First-principles data

According to r2SCAN meta-GGA, W4O13 [P1] has a maximum local moment m_max of 0.57 μB and a μ0M of 0.00 T.